At the optB88-vdW//r2SCAN+rVV10 level, the reaction HfCl4 → HfCl3* + Cl* at a full inhibitor layer of pyrrole (bound by pyrrole → C4H4N* + ½ H2; 4.0 per nm²) on bare Cu(111) (1.48 nm² cell) (remark: not checked against measurements; an unconfirmed saddle; the inhibitors move aside, over an unknown barrier) shows a transition-state energy (relative to the separated reactants) of -0.78 eV, an activation barrier (from the adsorbed state) of 0.35 eV and a shift of the transition-state energy by the inhibitor (inhibited less uninhibited surface, each at its best site) of -0.07 eV. At the RPBE//rev-vdW-DF2 level, CH2CHCHCH2* + O* -> CH2CHCHCH* + OH* on Rh (111) (remark: not checked against measurements) shows a reaction energy (each species adsorbed separately) of 0.34 eV. At the HSE06 level, interstitial F in a stack of monoclinic HfO2(010) sandwiched between Pt(111) electrodes (1.9 Å from the terminating plane of the electrode at interface 1, density per area 9.4×10¹³ cm⁻²) (remark: one site in one model; run without spin) shows a number of Bader electrons that the electrode gains from the defect of -0.58 and a Bader charge of the F atom of -0.78 e. According to rev-vdW-DF2, SiHCl on the Si-terminated (111) surface of C54-phase TiSi2 (remark: this method missed its lab check; some starts fell apart, so it may be short-lived) has a formation energy (against SiH4(g), HCl(g) and H2(g)) of -1.33 eV. According to GGA-PBEsol, monoclinic Hf0.5Zr0.5O2, space group P21/c, doped with yttrium (6.25% of cation sites) and containing 1.56% compensating oxygen vacancies (Hf15Zr15Y2O63 SQS supercell, one configuration, matched to the polar phase's (001) plane at +3% biaxial strain, own lowest-energy orientation) (remark: not checked against measurements) has a mean static permittivity (at fixed strain) of 19.5, a static permittivity normal to the film (at fixed strain, with its long axis in the film's plane and its twofold axis in the film's plane) of 21.2, a mean optical permittivity of 5.01, a lowest principal static permittivity (at fixed strain) of 17.0, a middle principal static permittivity (at fixed strain) of 20.2 and a highest principal static permittivity (at fixed strain) of 21.2. At the detailed balance with unit sticking on r2SCAN+rVV10//rev-vdW-DF2 level, SiCl2I2 adsorbate on Ru/Si-terminated RuSi(110) in the CsCl structure (remark: the same calculation in rev-vdW-DF2 missed its lab check on binding energies; some starts fell apart, so it may be short-lived) shows a log10 of the desorption rate constant in s⁻¹ (200 °C) of 5.4, a log10 of the desorption rate constant in s⁻¹ (300 °C) of 7.4 and a log10 of the desorption rate constant in s⁻¹ (400 °C) of 8.8. According to ωB97X-V, the gas-phase oxidative addition Ru(PhEt) + NH3 → RuH(PhEt)(NH2) (PhEt: ethylbenzene) has a Hirshfeld charge on the Ru in the first reactant of 0.20 e. According to binary-encounter-Bethe (BEB) theory on Hartree-Fock orbitals with an ωB97M-V threshold, gaseous ZnEt(tBu) (name: (tert-butyl)(ethyl)zinc) (remark: not checked against measurements) has a total electron-impact ionization cross section at 70 eV of 19.4 Å², a total electron-impact ionization cross section at 100 eV of 18.9 Å², a total electron-impact ionization cross section at 200 eV of 15.3 Å², a total electron-impact ionization cross section at 500 eV of 9.21 Å² and a total electron-impact ionization cross section at 1000 eV of 5.70 Å².